Calculated properties

Compound & Symmetry & System & Method & Remark & Result \\
\hline
L12 NbZn$_{3}$ & Pm$\bar{3}$m & (1 1 1) facet, thickness t = 4.5 Å & PBE & - & surface energy σ 1.5 J/m² \\
AlInO$_{3}$ & R3c & - & mBJ & - & calculated energy band gap 4.6 eV \\
HPbOBr & Pnma & (100) surface, 10.9 Å film & r2SCAN & - & surface energy σ 0.4 J/m² \\
Re (rhenium) & P6$_{3}$/mmc & (0001) facet, thickness t = 4.5 Å & PBE & - & surface energy σ 2.6 J/m² \\
Y$_{2}$HfSiO$_{7}$ & Cm & - & PBEsol & - & unit-cell parameter a 6.781 Å; length of lattice vector b 9.188 Å; lattice constant c 5.177 Å; mass per unit volume 5.205 g/cc; mean nearest-neighbor separation 1.853 Å; conventional unit cell angle β 100.9 degrees \\
Sn$_{4}$Ge$_{3}$Si$_{5}$ & Cm & neutral vacancy on the Ge sublattice (next to 3 Si and 1 Sn), 36-atom supercell, referenced to the pure elements & LDA & doubtful: it includes the strain energy of another functional's geometry & ΔE$_{f}$ 1.7 eV \\
Fe$_{3}$Sn & P6$_{3}$/mmc & (0001) facet, thickness t = 8.5 Å & PBEsol & - & average DOS within approximately ±0.2 eV of the Fermi level 0.747 states/eV per atom; spin polarization near E$_{F}$ -29.56 %; maximum atom-resolved spin moment 2.368 Bohr magnetons \\
LuAl$_{3}$ & P6$_{3}$/mmc & - & r²SCAN+SOC & - & average DOS within approximately ±0.4 eV of the Fermi level 0.328 states/eV per atom \\